crystal, symmetry, system, functional, remark, E_form [eV]
InCrGaF6, C2, "neutral H interstitial, 27-atom cell, from the pure elements", r2SCAN+rVV10, doubtful: it includes the strain energy of another functional's geometry, 0.24
NbMo3C2N2, "P-6m2, no. 187", "neutral missing C atom, 32-atom supercell, referenced to the pure elements", MACE-MPA-0 (machine-learned potential), -, 0.57